GeSi2N4 (space group Cc), Sb substituting for Ge, 1 in 4
functional: DFT-PBEsol
remark: doubtful
unit cell dimension a: 6.548 Å
average distance from the dopant site to its 4 nearest neighbors: 2.065 Å
atomic volume change ΔΩ/Ω_0: 3.591 %

rhombohedral ordered Ga0.5Al0.5N (space group R3m), substitutional P impurity at the N site (next to 1 Al and 3 Ga), sublattice concentration 1/14
functional: DFT-PBE
unit cell dimension a: 3.212 Å
lattice parameter c: 15.77 Å
average distance from the dopant site to its 4 nearest neighbors: 2.223 Å
atomic volume change ΔΩ/Ω_0: 4.778 %

W2GeSi3 (space group Amm2), Bi substituting for Ge, 16.7% Bi
functional: DFT-PBEsol
unit cell dimension a: 4.598 Å
unit-cell edge length b: 4.605 Å
lattice parameter c: 7.996 Å
average distance from the dopant site to its 10 nearest neighbors: 2.753 Å
atomic volume change ΔΩ/Ω_0: 2.292 %

In3GaP4 (space group P1)
functional: DFT-PBEsol
unit cell dimension a: 4.075 Å
unit-cell edge length b: 7.063 Å
lattice parameter c: 7.068 Å